PBEsol run on (100) Ni₂RhRu surface in No. 119, slab thickness = 7.2 Å finished: E_vac − E_F = 5.14 eV
HISS run on Co2PdNi in P-6m2, (11-20) surface, 5.1 Å film (remark: doubtful: the cells may be in different spin or electronic states, so their differences needn't come from the stated change) finished: E_vac − E_F = 4.36 eV
HISS run on Sc5CN4 in I4/m, (001) surface, 9.0 Å film (remark: doubtful: the cells may be in different spin or electronic states, so their differences needn't come from the stated change) finished: E_vac − E_F = 4.23 eV
GAM run on (110) Ga₄Ag₅ surface in No. 139, slab thickness = 14.0 Å (remark: doubtful: the cells may differ in a second way, such as a distortion that only some of them made, so their differences needn't come from the stated change) finished: E_vac − E_F = 4.15 eV
r²SCAN+SOC run on (112̄0) Cu₂YAs₂ surface in No. 164, slab thickness = 8.1 Å finished: E_vac − E_F = 4.42 eV
LDA run on (112̄0) AuBa₃ surface in No. 166, slab thickness = 9.2 Å finished: E_vac − E_F = 1.51 eV
PBEsol run on (0001) Mo₆Nb surface in No. 166, slab thickness = 6.4 Å finished: E_vac − E_F = 3.97 eV
r2SCAN run on (010) SnNi₂Sb surface in No. 57, slab thickness = 10.2 Å finished: E_vac − E_F = 4.58 eV
HLE17 run on Ta4Ir in I4/m, (110) surface, 10.1 Å film finished: E_vac − E_F = 4.19 eV
r2SCAN run on (100) Mn₅Ge surface in No. 65, slab thickness = 7.4 Å (remark: doubtful) finished: E_vac − E_F = 4.58 eV
r2SCAN run on (110) ZnIr₂Hf surface in No. 225, slab thickness = 4.4 Å finished: E_vac − E_F = 4.41 eV
r2SCAN run on (110) FeCo surface in No. 221, slab thickness = 4.0 Å finished: E_vac − E_F = 4.68 eV
HSE06 run on (100) In₂Au₂Ca surface in No. 139, slab thickness = 4.3 Å finished: E_vac − E_F = 4.04 eV
LDA run on Mg3YSc3 in P63/m, (0001) surface, 10.5 Å film finished: E_vac − E_F = 3.83 eV
PBEsol run on (010) V₃Se₄ surface in No. 12, slab thickness = 5.0 Å (remark: not the ground state) finished: E_vac − E_F = 5.01 eV
optPBE-vdW run on MnFe4 in R-3m, (0001) surface, 12.1 Å film finished: E_vac − E_F = 4.36 eV
PBEsol run on Pd4CuAl3 in P4/mmm, (110) surface, 10.7 Å film finished: E_vac − E_F = 4.82 eV
PBEsol run on Ni6SnTeSe in I4mm, (100) surface, 7.4 Å film finished: E_vac − E_F = 4.58 eV
r²SCAN+SOC run on (100) Ag₈As surface in No. 139, slab thickness = 8.7 Å (remark: doubtful) finished: E_vac − E_F = 4.30 eV
LDA run on (110) MoNb₂Hf surface in No. 123, slab thickness = 9.1 Å finished: E_vac − E_F = 4.55 eV
PBEsol run on Ti4TaAl5 in P2/m, (110) surface, 5.2 Å film finished: E_vac − E_F = 3.81 eV
rev-vdW-DF2 run on (100) RuSrPF surface in No. 129, slab thickness = 10.0 Å finished: E_vac − E_F = 3.77 eV
HSE06 run on (001) Ga₂PtCa surface in No. 63, slab thickness = 3.5 Å (remark: doubtful) finished: E_vac − E_F = 3.38 eV
HSE06 run on (100) Ga₂ZnMn₅ surface in No. 139, slab thickness = 9.4 Å (remark: doubtful) finished: E_vac − E_F = 4.26 eV
r²SCAN+rVV10+SOC run on HfCoSi in Pnma, (001) surface, 14.0 Å film finished: E_vac − E_F = 3.72 eV
HLE17 run on (110) Al₅Ni surface in No. 123, slab thickness = 5.9 Å finished: E_vac − E_F = 5.15 eV
HISS run on (100) dicobalt boride surface in No. 140, slab thickness = 4.9 Å (remark: doubtful) finished: E_vac − E_F = 3.58 eV
HSE06 run on Mg2InN in R-3m, (11-20) surface, 4.8 Å film finished: E_vac − E_F = 4.09 eV
r2SCAN run on (110) Pt₅Ru₃ surface in No. 123, slab thickness = 7.7 Å finished: E_vac − E_F = 5.44 eV
PBEsol run on (110) Zn₅Mn₂ surface in No. 15, slab thickness = 8.6 Å (remark: not the ground state) finished: E_vac − E_F = 4.34 eV
HSE06 run on (112̄0) MgB surface in No. 166, slab thickness = 9.4 Å finished: E_vac − E_F = 4.00 eV
PBEsol run on CaZnGa3 in I4mm, (100) surface, 6.2 Å film finished: E_vac − E_F = 4.00 eV